Computed values

Within r²SCAN, the 119Sn Mössbauer effect in LaPdSn₂ (P2₁/m, #11) is found to have an average Mössbauer isomer shift (IS) referenced to CaSnO₃ or SnO₂ of 1.86 mm/s.

Within r2SCAN+rVV10, PtSbTe₄ (P2/m, #10) is found to have an occupied Te 5s band centre relative to EF of -11.62 eV, a n(Te 5p) per atom summed over filled states of 4.1 and an occupied Te 5p band centre relative to EF of -3.33 eV.

Br₂H₂HgSe (Cmc2₁, #36) was studied in HSE06, where its theoretical band gap equals 2.90 eV.

GaInS₅Sr₂ (Cmc2₁, #36) was studied in r2SCAN shifted to the HSE06 gap, where its optical absorption edge at 1 μm⁻¹ (direct transitions only) equals 3.12 eV, its theoretical absorption onset relative to the band gap equals 0.28 eV, its optical absorption edge at 10 μm⁻¹ (direct transitions only) equals 3.77 eV, its absorption coefficient at 589 nm from direct transitions equals 0.00 per μm and its maximum theoretical PV efficiency for a 0.5-micrometer-thick absorber (direct absorption only) equals 3.5 %.

C32H24N2O2 (P-1) was studied in r2SCAN+rVV10, where its principal EFG component Vzz at the O site equals -14.4 ×10²¹ V/m², its EFG asymmetry (O) equals 0.24, its absolute value of the nuclear quadrupole coupling constant of oxygen equals 8.91 MHz, its max. NQR freq. (O) equals 2.64 MHz, its principal EFG component Vzz at the N site equals -7.53 ×10²¹ V/m² and its EFG asymmetry (N) equals 0.14.

MoNaO₈PuS (I4̄, #82) was studied in r2SCAN+U, where its magnitude of the spin contribution to the plutonium magnetic moment in the presence of SOC equals 4.28 μB and its total spin magnetization with SOC equals 4.84 μB per formula unit.

Within r²SCAN, SrAu3Ga (P63/mmc) is found to have a shortest Au–Ga distance of 2.64 Å and a shortest Sr–Au distance of 3.32 Å.

Within r2SCAN+rVV10, Ag₃Br₆I₂Th (C2/m, #12) is found to have a theoretical band gap with SOC of 0.00 eV.